r2SCAN+rVV10 gives CeK3P2S8(12-1) (space group P2_1/c) (terminated by K4S2 over K2Ce2S10) a surface energy per unit area of 0.3 J m⁻².

r2SCAN gives the (01-1) surface of Gd3CuO6 (space group P-1) (ending in half a plane of CuO2 over GdO) a surface energy per unit area of 1.5 J m⁻².

r2SCAN+rVV10 predicts that Ga2BaAs2(10-1) (space group P2_1/c) (terminated by Ga over BaGaAs2) has a surface energy per unit area of 0.6 J m⁻².

r2SCAN predicts that the (20-1) surface of MnTa2Se4 (space group C2/m) (ending in Se over Se and Ta) has a surface energy per unit area of 0.3 J m⁻².

r2SCAN predicts that ErSeO3Cl(101) (space group Pnma) (terminated by O (out of SeO) over Se (out of SeO) and Cl) has a surface energy per unit area of 0.5 J m⁻².

r2SCAN+U gives TaMnBa2O6(001) (space group I4/mmm) (terminated by half a plane of Ba over O) a surface energy per unit area of 1.1 J m⁻².

r2SCAN gives SnAlRu2(110) (space group Fm-3m) (terminated by SnAlRu2 over SnAlRu2) a surface energy per unit area of 1.9 J m⁻².

r2SCAN gives the (100) surface of Cs3MgH5 (space group I4/mcm) (ending in Cs over 2 H) a surface energy per unit area of 0.2 J m⁻².

r2SCAN+rVV10 predicts that the (011) surface of CsSmZnTe3 (space group Cmcm) (ending in Zn over 2 Te) has a surface energy per unit area of 0.4 J m⁻².

r2SCAN+rVV10 predicts that InZnAgTe3(010) (space group Cm) (terminated by InZnAgTe3 over InZnAgTe3) has a surface energy per unit area of 0.4 J m⁻².

r2SCAN gives BiPd6La(001) (space group P4/mmm) (terminated by half a plane of PdBi over 2 Pd) a surface energy per unit area of 1.2 J m⁻².

r2SCAN+rVV10 gives CuCa2(101) (space group Pnma) (terminated by Ca over Ca and Ca) a surface energy per unit area of 0.6 J m⁻².

r2SCAN gives CuTi5Sb3(10-11) (space group P6_3/mcm) (terminated by half a plane of Ti2Cu over Sb) a surface energy per unit area of 1.6 J m⁻².

r2SCAN predicts that InNbRu2(100) (space group Fm-3m) (terminated by half a plane of Ru over NbIn) has a surface energy per unit area of 2.5 J m⁻².

r2SCAN gives UNa2Te2O10(20-1) (space group C2/m) (terminated by O over Na) a surface energy per unit area of 0.5 J m⁻².

r2SCAN+rVV10 predicts that orthorhombic palladium diselenide(001) (space group Pbca) (terminated by Se over Pd) has a surface energy per unit area of 0.2 J m⁻².